Calculated properties

## Rb3Ag3P2 in R-3m, rhombohedral, temperature: 600, doping: 19
a constant relaxation time in r2SCAN with spin-orbit coupling results
Seebeck coefficient with 10¹⁹ electrons per cm³ at 600 K from the bands alone: -336 μV/K
Seebeck coefficient with 10¹⁹ holes per cm³ at 600 K from the bands alone: 538 μV/K